Calculated properties

HSE03 predicts that the CoPd$_2$(001) surface (space group C2/m, monoclinic) (5.9 Å slab) (remark: doubtful: it includes the strain energy of another functional's geometry) has an E$_{surf}$ of 1.03 J/m2.

DFT (PBEsol) predicts that the TiW$_2$NbO$_8$(010) surface (space group Cmm2, orthorhombic) (10.3 Å slab) has an E$_{surf}$ of 1.28 J/m2.

hybrid DFT (HSE06) predicts that the AuCu$_5$(100) surface (space group Cmmm, orthorhombic) (11.0 Å slab) (remark: doubtful: it includes the strain energy of another functional's geometry) has an E$_{surf}$ of 1.28 J/m2.

MS1 gives the ordered Hg$_{0.5}$Zn$_{0.5}$S(010) surface (space group Pmn2$_1$, orthorhombic) (8.0 Å slab) (remark: doubtful: it includes the strain energy of another functional's geometry) an E$_{surf}$ of 0.19 J/m2.